Task: estimate the HSE06 on r2SCAN+rVV10 geometries result for cation-codoped polar orthorhombic HfO2 containing Al (12.5% of cation sites) and Mo (6.25% of cation sites) (unstressed, a single quasi-random Hf26Al4Mo2O64 supercell, uniform P reversal in which polar and spacer layers trade places).
Answer: calculated band gap (at the transition state) 3.27 eV